With HISS, we obtain for near-interfacial V_O in an amorphous La2O3/SiO2 bilayer, both layers amorphous (within a-SiO2, 3.3 Å beyond interface 1, first shell of 2 Si) (remark: one site in one model; the same calculation in HSE06 missed its lab check) a thermodynamic transition level ε(+2/0) relative to the valence band maximum of amorphous La2O3 of 1.13 eV.